Calculated properties

Q: What does PET-OMat-S (machine-learned potential) give for Rb2PI5 in I4mm?
A: The formation energy is -0.89 eV/atom.

Task: estimate the DFT-PBEsol result for AlCu₄Sc in F-43m.
Answer: formation energy -0.31 eV/atom

Q: What does optB88-vdW give for CuScSTe in C2/m (remark: doubtful: it includes the strain energy of another functional's geometry)?
A: The formation energy is -1.13 eV/atom.

Q: What does r2SCAN+SOC give for ZrCu5Sb in P4/mmm?
A: The formation energy is 0.16 eV/atom.

Task: estimate the DFT-r2SCAN result for Sn₆Zr in Fm-3m.
Answer: formation energy 0.02 eV/atom

Task: estimate the SCAN result for KLuS2 in R-3m (remark: doubtful: it includes the strain energy of another functional's geometry).
Answer: formation energy -2.15 eV/atom

Task: estimate the SevenNet-0 (machine-learned potential) result for Cu₃SbTeS₃ in R3m.
Answer: formation energy -0.19 eV/atom

Q: What does DFT-r2SCAN give for MgMn₄Nb in F-43m?
A: The formation energy is 0.13 eV/atom.

Task: estimate the DFT-HSE06 result for Sn3S4Te2 in P3m1 (remark: doubtful: it includes the strain energy of another functional's geometry).
Answer: formation energy -0.24 eV/atom

Task: estimate the optPBE-vdW result for hafnium ditelluride (HfTe₂) in P6₃mc.
Answer: formation energy -0.83 eV/atom

Q: What does PET-OMat-S (machine-learned potential) give for Mn₂Ca₂Ge₂C in C2/m?
A: The formation energy is -0.35 eV/atom.

Q: What does vdW-DF2 give for VW in Pm-3m?
A: The formation energy is -0.08 eV/atom.

Task: estimate the mBEEF result for Ga₂LiNaTe₄ in I-4.
Answer: formation energy -0.71 eV/atom

Q: What does DFT (LDA) give for ZnPtSc in P-62m (remark: doubtful: it includes the strain energy of another functional's geometry)?
A: The formation energy is -0.89 eV/atom.

Task: estimate the DFT-r2SCAN result for Ca4O3 in P-43m.
Answer: formation energy -2.50 eV/atom

Q: What does DFT (LDA) give for BaPtZnGa2 in I-4m2?
A: The formation energy is -0.52 eV/atom.

Q: What does DFT (LDA) give for sodium gallate (NaGaO₂) in I-42d?
A: The formation energy is -2.05 eV/atom.

Q: What does r2SCAN+rVV10 give for Fe₃Ru₃ZrHf₂Si₃ in Imm2?
A: The formation energy is -0.55 eV/atom.

Task: estimate the PET-OMAD-S (machine-learned potential) result for Ca₂BaC₃N₆ in C2/m.
Answer: formation energy -0.91 eV/atom

Q: What does DFT-HSE06 give for In2Sc3P4N in Cm (remark: doubtful: it includes the strain energy of another functional's geometry)?
A: The formation energy is -0.89 eV/atom.

Q: What does DFT (LDA) give for AlGaCuTa in Pmmm?
A: The formation energy is -0.25 eV/atom.

Q: What does LAK give for Rb2NaBaF6 in Fm-3m (remark: doubtful: it includes the strain energy of another functional's geometry)?
A: The formation energy is -2.94 eV/atom.

Q: What does DFT-PBEsol give for aluminium phosphide (AlP) in P4₂/mnm?
A: The formation energy is -0.50 eV/atom.
In experiments on AlP (cubic, F-43m), the formation enthalpy is -164.4 kJ/mol (298 K).

Q: What does DFT (LDA) give for Co₄Al₃Si₄ in I-43m (remark: doubtful: it includes the strain energy of another functional's geometry)?
A: The formation energy is -0.24 eV/atom.